Computed values

gallium(II) selenide, atomically thin sheet by DFT (r2SCAN) → electron affinity 3.58 eV
L12 Fe3Ge(111) slab, 6.3 Å film by DFT-PBE (remark: doubtful) → density of states within about 0.2 eV of the Fermi level 0.648 states/eV per atom, spin polarisation near the Fermi level -47.84 %
hexagonal Re7B3 [P63mc] by rSCAN → density of states within about 0.4 eV of the Fermi level 0.488 states/eV per atom
trigonal PtSnSe4 [P-3m1], Fe-for-Sn substitution, 1 in 4 by DFT (r2SCAN) (remark: doubtful: it includes the strain energy of another functional's geometry) → substitution energy 1.11 eV
rhombohedral zinc silicon nitride(11-20) slab [R3m], 7.6 Å film by DFT (LDA) → theoretical band gap 1.24 eV
hexagonal Cr2Rb3Cl9 [P63/mmc], W-for-Cr substitution, 1 in 4 by r2SCAN+rVV10 (remark: doubtful) → substitution energy 2.58 eV
rhombohedral Hf2CN [R-3m], under -0.5% of biaxial strain in the (0001) plane ({111} on the underlying cubic axes) by DFT-PBEsol → density of states within about 0.4 eV of the Fermi level 0.241 states/eV per atom
orthorhombic La3Se2S [Immm] by DFT-PBE → density 6.129 g/cm³, mean distance to the nearest neighbour 2.976 Å, lattice constant a 4.253 Å, lattice constant b 6.033 Å, lattice constant c 12.82 Å, mean distance from S to its 6 nearest neighbours 2.960 Å
orthorhombic Al2Ti(001) slab [Cmcm], 9.4 Å film by DFT-PBE (remark: doubtful: it includes the strain energy of another functional's geometry) → surface energy 1.68 J/m²
tetragonal Ac2O2BrCl [P4mm] by DFT-PBEsol → mean electronic relative permittivity 4.352, long-wavelength refractive index (mean over directions) 2.086, birefringence (extraordinary less ordinary index) -0.031
tetragonal NiPtCo(110) slab [I4mm], 3.7 Å film by DFT (r2SCAN) (remark: doubtful: it includes the strain energy of another functional's geometry) → surface energy 2.23 J/m²
monoclinic SnGe2N4(010) slab [P21/m], 6.4 Å film by DFT (LDA) → electron affinity 5.52 eV
CdI2-type hafnium disulphide, atomically thin sheet, 2 layers by LAK → electron affinity 4.99 eV
cubic ZnAg3(111) slab [Pm-3m], 9.2 Å film by revPBE (remark: doubtful: it includes the strain energy of another functional's geometry) → surface energy 0.55 J/m²
rhombohedral MoNaSO(11-20) slab [R3m], 7.6 Å film by DFT-PBEsol → work function 2.73 eV
cubic manganese metal [Fm-3m] by DFT-PBEsol (remark: doubtful) → density of states within about 0.4 eV of the Fermi level 1.434 states/eV per atom, shear modulus (Hill average) 139.3 GPa, Young's modulus (Hill average) 363.9 GPa, elastic constant C11 431.9 GPa, elastic constant C12 252.0 GPa, elastic constant C44 186.9 GPa; vs experimental value: Mn (I-43m): shear modulus = 79.43 GPa; Mn (complex cubic, I-43m): Young's modulus = 191 GPa (polycrystal)
YNbO4 [P2/c], (010) surface, 10.8 Å film by PBE0@PBE → ionization energy 8.65 eV
ordered In0.5Ga0.5Se, neutral vacant Se site (next to 3 Ga) in a sheet, under +2% of biaxial strain in its plane, 36-atom cell, from the pure elements by DFT-PBEsol → formation energy 3.14 eV
rhombohedral aluminum oxide(11-20) slab [R3m], 9.0 Å film by DFT-PBEsol → ionization energy 6.73 eV
Sc6Al3InN10 [Amm2] by DFT-PBE (remark: doubtful) → hole mass (harmonic mean over directions) 0.339 m_e
rhombohedral BiSbSeTe2 [R3m], atomically thin sheet, 1 layer by PBE+D3(BJ) → cleavage energy 0.44 J/m²
hexagonal RuScP [P-62m] by DFT-PBE → density of states within about 0.4 eV of the Fermi level 0.379 states/eV per atom
trigonal ordered Ge0.25Si1.75C [P3m1], neutral Ge-on-Si antisite defect (site 3 of 7), 36-atom cell, from the pure elements by MACE-MPA-0 (machine-learned potential) (remark: doubtful: it includes the strain energy of another functional's geometry) → formation energy 1.10 eV
orthorhombic In2AuCu [Cmmm] by WC → density of states within about 0.4 eV of the Fermi level 0.385 states/eV per atom